{"formula": "Ba4SeTe3", "sg": "Pmmm", "xc": "HSE06", "computed E_gap [eV]": 2.36}
{"formula": "Sr2RhGa", "sg": "R3m", "xc": "r2SCAN", "remark": "doubtful: two programs disagree under PBEsol", "unit cell dimension c [angstrom]": 24.78}
{"formula": "ordered Sn0.6Si0.4", "sg": "Imm2", "xc": "PBEsol", "average volume per atom [Å^3/atom]": 28.3}
{"formula": "zinc-blende ZnSe", "sg": "F-43m", "case": "+3% uniaxial strain along [001]", "xc": "r²SCAN+D3(BJ)-ATM", "static dielectric constant": 9.4, "observed": "unstrained ZnSe (cubic, F-43m): static permittivity = 9.12 (single crystal, 298 K, constant stress)"}
{"formula": "Sn4PbSeTe4", "sg": "Cm", "xc": "PET-OMat-S (machine-learned potential)", "compression modulus [GPa]": 28}
{"formula": "ordered Mg0.5Zn0.5O", "sg": "P-6m2", "case": "1.5 GPa", "xc": "PET-OMat-S (machine-learned potential)", "average κ_L at 300 K [W/mK]": 25.75, "lattice thermal conductivity perpendicular to the c axis at 300 K [W/mK]": 20.62, "c-axis phonon thermal conductivity κ_ph at T = 300 K [W/mK]": 36.02, "average lattice thermal conductivity of the isotopically pure crystal at 300 K [W/mK]": 26.72}
{"formula": "magnesium aluminum oxide spinel", "case": "uniaxial strain ∥ [111]: -3%", "xc": "PBEsol+D3(BJ)", "computed E_gap [eV]": 5.26}
{"formula": "La2O3 (lanthana)", "sg": "Pnma", "xc": "MACE-MPA-0+D3(BJ) (machine-learned potential)", "ΔH_f [eV/atom]": -3.62, "observed": "La2O3 (A-type hexagonal, P-3m1): formation enthalpy = -1790 kJ/mol (298 K)"}